Calculated properties

With r²SCAN ΔSCF, we obtain for an O atom (of a hydroxyl; neighbours Zn at 2.01 Å (which has 4 O), Ga at 2.15 Å (5 O), In at 2.30 Å (5 O); H at 0.993 Å; 0.99 Å from the defect) at interstitial H (charge +1; as a hydroxyl; nearest metals Zn at 2.5 Å, Ga at 2.6 Å, Zn at 2.6 Å, In at 2.6 Å and In at 2.8 Å) in reduced-density amorphous InGaZnO₄ (ρ = 4.75 g cm⁻³) (remark: a learned potential made the glass; without the cell's charged background, about 0.2 eV higher per unit of positive charge) an O 1s BE shift vs. mean O BE of the defect-free film of 1.94 eV.